compound, case, theory, remark, result
"initially bare Ge(100), with buckled dimers (p(2×2)), then modified (added F: 9.4 per nm²)", "recoil ejection of F from the surface, kick along the outward normal to the F atom, which has 1 F-Ge bond to the surface and is outermost, 1.28 nm² cell at 0 K, one trajectory after a recoil of 5.41 eV", r2SCAN molecular dynamics, -, normal kinetic energy of the F atom at 7.73 fs 3.72 eV; normal kinetic energy of the F atom at 17.74 fs 1.96 eV; normal kinetic energy of the F atom at 31.65 fs 1.04 eV; normal kinetic energy of the F atom at 46.77 fs 0.68 eV; normal kinetic energy of the F atom at 69.65 fs 0.47 eV
"initially bare Mo(110), then modified (added F: 7.2 per nm²)", "recoil ejection of F from the surface, kick along the outward normal to the F atom, which has 3 F-Mo bonds to the surface and is outermost, 0.84 nm² cell at 0 K, one trajectory after a recoil of 5.733 eV", r2SCAN molecular dynamics, "may be off, as the trajectory didn't conserve energy well; the fragment may still share charge with the slab where its flight was stopped", normal kinetic energy of the F atom at 7.24 fs 4.86 eV; normal kinetic energy of the F atom at 15.45 fs 3.49 eV; normal kinetic energy of the F atom at 23.52 fs 2.50 eV; normal kinetic energy of the F atom at 35.17 fs 1.81 eV
"MgO(100) with 2 F substituted for each O at 5.7 per nm², from the bare surface", "recoil ejection of F from the surface, 10.26 eV primary knock-on atom F in the topmost position, 3 F–Mg bonds to the slab, directed along the normal toward vacuum, 1.41 nm² cell, 0 K, one simulation", r2SCAN molecular dynamics, the fragment may still share charge with the slab where its flight was stopped, normal kinetic energy of the F atom at 42.89 fs 3.58 eV; normal kinetic energy of the F atom at 51.71 fs 2.94 eV